Calculated properties

Crystal; Case; Theory; Theoretical widest DOS gap near the Fermi level E_F [eV]; Theoretical ε(lowest unoccupied) − ε(highest occupied) [eV]; Total spin moment per cell [μ_B]; max. atomic spin moment m_s [μ_B]
α-neodymium metaborate; lanthanum at the neodymium position, 1 in 4; hybrid DFT (HSE06); 5.586; 5.586; 9; 2.822